the static χ⁽²⁾, static, by perturbation theory gives C₁₂H₅N₁₈ in P-1 a largest static d for like polarisations of 0.00 pm/V and a powder-averaged static d of 0.00 pm/V.
Boltzmann equation in PBEsol gives SrMg2Bi2 in P-3m1 (temperature: 300) a mean lattice thermal conductivity at 300 K by the Boltzmann equation in PBEsol of 4.31 W/(m K), a lattice thermal conductivity in its worst direction at 300 K by the Boltzmann equation in PBEsol of 4.27 W/(m K), a ratio of the best direction's lattice thermal conductivity to the worst's at 300 K by the Boltzmann equation in PBEsol of 1.03, a mean width of the phonons, as a share of their frequency, at 300 K by the Boltzmann equation in PBEsol of 1.14 % and a share of the lattice thermal conductivity that is tunnelling between modes at 300 K by the Boltzmann equation in PBEsol of 1.20 %.
r²SCANh gives double perovskite Ca₂InTaO₆ a static permittivity of 22.8. As measured, Ca2InTaO6 (P21/c) has a static permittivity of 24 (ceramic, at microwave frequency).
r2SCAN meta-GGA gives A15 Ti₃Pt(111) a surface energy of 2.19 J/m2.
r2SCAN meta-GGA predicts that Ca2 O8 Sn3 in C2/m has a calculated Kane energy of the transition across the least direct gap of 0.00 eV.
HSE06 hybrid DFT predicts that lithium orthogermanate (Li₄GeO₄) in Cmcm has a calculated least direct gap of 6.22 eV, a calculated band gap with spin-orbit coupling of 6.21 eV, a density of 3.19 g/cm³ and an energy above competing phases of -30 meV/atom.
r2SCAN meta-GGA predicts that N1 Sn1 Ti3 in Pm-3m has a shear modulus of 75 GPa and a Young's modulus of 193 GPa.
r2SCAN meta-GGA gives Ge2 La1 Nb2(103) in I4/mmm a surface energy of 1.50 J/m2.